compound  theory  N 1s CLS [eV]  Si(2p) core-electron binding energy shift at the right atom [eV]
F-Si(NH)-NH-Si-OCH3 surface dimer  VASP (PBE, initial state)  -0.10  0.72
H3C–Si(NH)–O–Si(O)–OH surface dimer at a strain of +1.5%  r²SCAN ΔSCF with a full core hole  -1.54  2.28
H2N–Si–NH–Si–Br dimer under +0.5% strain  VASP (PBE, half hole)  -0.67  1.04
H–Si(NH)–O–Si(O)–OCH3 surface dimer  VASP (PBE, half hole)  -1.72  2.06